Simulation summary

According to SevenNet-0 (machine-learned potential), Cu2BiO3 (P2_1/c) has a formation enthalpy of -0.8 eV per atom.
According to r²SCAN, the (100) face of La6ZnIn5 (Cmmm) (thickness t = 8.2 Å) has a vacuum work function of 3.4 eV.
At the GGA-PBEsol level, the (10-10) surface of Ru2RhAl3 (P-3m1) (14.6 Å film) shows an electronic density of states near the Fermi level (within about 0.2 eV) of 0.691 states/eV per atom.
According to GGA-PBEsol, the Bi_Si defect in SiWO5 (C2/c) (1 out of 4) has a total spin moment m_s of the cell of 1 μ_B and a largest on-site spin moment of 0.183 μ_B.